First-principles data

When Mo3Co3C [Fd-3m] is calculated with DFT-r2SCAN, the mean Bader basin volume (Mo) is 13.7 Å³, the mean Bader basin volume (Co) is 11.4 Å³ and the mean Bader basin volume (C) is 9.2 Å³.

When C$_{10}$H$_{6}$Cu$_{3}$N$_{16}$O$_{4}$ [#14] is calculated with r²SCAN+rVV10, the mean Bader basin volume (Cu) is 10.2 Å³, the mean Bader basin volume (C) is 8.1 Å³, the mean Bader basin volume (O) is 15.0 Å³, the mean Bader basin volume (N) is 13.4 Å³ and the mean Bader basin volume (H) is 5.3 Å³.

We ran DFT-r2SCAN on HfNiZn$_{2}$ [#63] and found that its mean Bader basin volume (Hf) is 14.8 Å³, its mean Bader basin volume (Ni) is 14.9 Å³ and its mean Bader basin volume (Zn) is 14.6 Å³.

When Rb2PaI2Cl4 [I4/mmm] is calculated with r²SCAN+rVV10, the mean Bader basin volume (Rb) is 31.3 Å³, the mean Bader basin volume (Pa) is 20.0 Å³, the mean Bader basin volume (I) is 49.9 Å³ and the mean Bader basin volume (Cl) is 35.5 Å³.

We ran r²SCAN+rVV10 on CdI$_{2}$Cl$_{8}$ [#15] and found that its mean Bader basin volume (Cd) is 16.1 Å³, its mean Bader basin volume (I) is 25.9 Å³ and its mean Bader basin volume (Cl) is 30.6 Å³.

When NbPt3 [P21/m] is calculated with DFT-r2SCAN, the mean Bader basin volume (Nb) is 11.7 Å³ and the mean Bader basin volume (Pt) is 17.0 Å³.

We ran DFT-r2SCAN on Au2AgSn [Fm-3m] and found that its mean Bader basin volume (Au) is 21.1 Å³, its mean Bader basin volume (Ag) is 16.6 Å³ and its mean Bader basin volume (Sn) is 18.2 Å³.

We ran r²SCAN+U+rVV10 on Pb$_{2}$Cu$_{10}$O$_{4}$(SeO$_{3}$)$_{4}$Cl$_{7}$ [#8] and found that its mean Bader basin volume (Pb) is 24.7 Å³, its mean Bader basin volume (Cu) is 11.6 Å³, its mean Bader basin volume (Se) is 16.8 Å³, its mean Bader basin volume (Cl) is 31.0 Å³ and its mean Bader basin volume (O) is 13.3 Å³.

We ran r²SCAN+rVV10 on C5H8LiNO4 [P1] and found that its mean Bader basin volume (Li) is 3.0 Å³, its mean Bader basin volume (C) is 6.5 Å³, its mean Bader basin volume (O) is 16.8 Å³, its mean Bader basin volume (N) is 12.5 Å³ and its mean Bader basin volume (H) is 4.6 Å³.

We ran DFT-r2SCAN on Cu$_{3}$GeSeS$_{3}$ [#8] and found that its mean Bader basin volume (Cu) is 13.5 Å³, its mean Bader basin volume (Ge) is 14.2 Å³, its mean Bader basin volume (Se) is 26.1 Å³ and its mean Bader basin volume (S) is 22.9 Å³.

When monazite-type LaAsO4 [P21/c] is calculated with DFT-r2SCAN, the mean Bader basin volume (La) is 17.9 Å³, the mean Bader basin volume (As) is 7.6 Å³ and the mean Bader basin volume (O) is 14.5 Å³.

We ran DFT-r2SCAN on W2MnFe5B2 [P4/mbm] and found that its mean Bader basin volume (W) is 14.1 Å³, its mean Bader basin volume (Mn) is 10.6 Å³, its mean Bader basin volume (Fe) is 10.3 Å³ and its mean Bader basin volume (B) is 7.8 Å³.

When TlMgSbTe$_{3}$ [#11] is calculated with r²SCAN+rVV10, the mean Bader basin volume (Tl) is 32.2 Å³, the mean Bader basin volume (Mg) is 7.2 Å³, the mean Bader basin volume (Sb) is 25.9 Å³ and the mean Bader basin volume (Te) is 45.0 Å³.

We ran DFT-r2SCAN on Sr$_{2}$UVS$_{6}$ [#2] and found that its mean Bader basin volume (Sr) is 19.8 Å³, its mean Bader basin volume (U) is 18.0 Å³, its mean Bader basin volume (V) is 9.7 Å³ and its mean Bader basin volume (S) is 28.0 Å³.

When MnFe$_{2}$Zn$_{6}$ [#12] is calculated with DFT-r2SCAN, the mean Bader basin volume (Mn) is 12.2 Å³, the mean Bader basin volume (Fe) is 12.9 Å³ and the mean Bader basin volume (Zn) is 13.8 Å³.

We ran DFT-r2SCAN on Ba$_{8}$PdAu$_{4}$ [#166] and found that its mean Bader basin volume (Ba) is 43.9 Å³, its mean Bader basin volume (Pd) is 45.7 Å³ and its mean Bader basin volume (Au) is 46.5 Å³.

When Sr2Pb3SnSe6 [C2/m] is calculated with r²SCAN+rVV10, the mean Bader basin volume (Sr) is 19.2 Å³, the mean Bader basin volume (Pb) is 25.9 Å³, the mean Bader basin volume (Sn) is 24.5 Å³ and the mean Bader basin volume (Se) is 35.0 Å³.

When C$_{15}$H$_{12}$O$_{4}$ [#4] is calculated with r²SCAN+rVV10, the mean Bader basin volume (C) is 9.7 Å³, the mean Bader basin volume (H) is 5.8 Å³ and the mean Bader basin volume (O) is 16.4 Å³.

When Rb$_{4}$Bi$_{3}$SbSe$_{8}$ [#166] is calculated with r²SCAN+rVV10, the mean Bader basin volume (Rb) is 28.4 Å³, the mean Bader basin volume (Bi) is 24.0 Å³, the mean Bader basin volume (Sb) is 22.9 Å³ and the mean Bader basin volume (Se) is 36.5 Å³.

We ran r²SCAN+rVV10 on C$_{10}$H$_{12}$N$_{2}$O$_{2}$ [#4] and found that its mean Bader basin volume (C) is 8.6 Å³, its mean Bader basin volume (H) is 6.1 Å³, its mean Bader basin volume (O) is 15.6 Å³ and its mean Bader basin volume (N) is 13.3 Å³.

When MoPd6Al [P4/mmm] is calculated with DFT-r2SCAN, the mean Bader basin volume (Mo) is 13.5 Å³, the mean Bader basin volume (Pd) is 16.1 Å³ and the mean Bader basin volume (Al) is 7.9 Å³.

We ran DFT-r2SCAN on Mg$_{2}$AgGa [#123] and found that its mean Bader basin volume (Mg) is 6.3 Å³, its mean Bader basin volume (Ag) is 30.2 Å³ and its mean Bader basin volume (Ga) is 30.1 Å³.

When CaAcInBr$_{6}$ [#163] is calculated with r²SCAN+rVV10, the mean Bader basin volume (Ca) is 13.7 Å³, the mean Bader basin volume (In) is 32.3 Å³, the mean Bader basin volume (Ac) is 25.8 Å³ and the mean Bader basin volume (Br) is 43.7 Å³.

When CuAuO$_{2}$ [#12] is calculated with DFT-r2SCAN, the mean Bader basin volume (Cu) is 8.9 Å³, the mean Bader basin volume (Au) is 19.7 Å³ and the mean Bader basin volume (O) is 11.1 Å³.